## L10 VPt, +2% isotropic strain within the (001) plane
PET-OMat-S (machine-learned potential) results
lowest q = 0 optical phonon frequency ν_opt (minus sign if imaginary): 158.0 cm⁻¹

## Zr3Pt2 in P-3m1
DFT (r2SCAN) results
lowest q = 0 optical phonon frequency ν_opt (minus sign if imaginary): 68.80 cm⁻¹

## tetragonal Ti2WIn in P4/mmm
HISS results
lowest q = 0 optical phonon frequency ν_opt (minus sign if imaginary): 122.6 cm⁻¹

## orthorhombic In2AlBSb4 in Amm2
DFT (r2SCAN) results
lowest q = 0 optical phonon frequency ν_opt (minus sign if imaginary): 37.21 cm⁻¹

## trigonal Pt2CdGa2 in P-3m1
HISS results
lowest q = 0 optical phonon frequency ν_opt (minus sign if imaginary): 89.07 cm⁻¹

## cubic AuZnGe in F-43m
vdW-DF3-opt1 results
lowest q = 0 optical phonon frequency ν_opt (minus sign if imaginary): 133.0 cm⁻¹

## La3As2Bi in P-3m1
HSEsol results
lowest q = 0 optical phonon frequency ν_opt (minus sign if imaginary): 72.11 cm⁻¹

## orthorhombic Nb8Ga in Fmmm
DFT-PBEsol results
lowest q = 0 optical phonon frequency ν_opt (minus sign if imaginary): 85.68 cm⁻¹

## D022 TaAl3, shear strain of +2.25% between the [100] and [001] directions
DFT (r2SCAN) results
lowest q = 0 optical phonon frequency ν_opt (minus sign if imaginary): 164.9 cm⁻¹

## monoclinic InGa5Te3Se3 in Cm, +2% [010] uniaxial strain, lateral dimensions fixed
r2SCAN+D3(BJ) results
lowest q = 0 optical phonon frequency ν_opt (minus sign if imaginary): 42.23 cm⁻¹

## tetragonal In2PBi in I-42d
DFT-PBEsol results
lowest q = 0 optical phonon frequency ν_opt (minus sign if imaginary): 31.70 cm⁻¹

## monoclinic BiIn2SbTe6 in Pm, -1.5% isotropic strain within the (001) plane
rVV10 results
lowest q = 0 optical phonon frequency ν_opt (minus sign if imaginary): 32.05 cm⁻¹

## trigonal GaAl3As4 in P3m1, in the InAl3As4 lattice
DFT (r2SCAN) results
lowest q = 0 optical phonon frequency ν_opt (minus sign if imaginary): 58.10 cm⁻¹

## PdTe2 in P-3m1, +1% uniaxial strain along [11-20]
rev-vdW-DF2 results
lowest q = 0 optical phonon frequency ν_opt (minus sign if imaginary): 75.60 cm⁻¹

## triclinic BeAg2GeTe3Se in P1
DFT-PBEsol results
lowest q = 0 optical phonon frequency ν_opt (minus sign if imaginary): 28.56 cm⁻¹

## monoclinic Lu4PAsBi2 in P2/m
PET-OMat-S (machine-learned potential) results
lowest q = 0 optical phonon frequency ν_opt (minus sign if imaginary): 51.67 cm⁻¹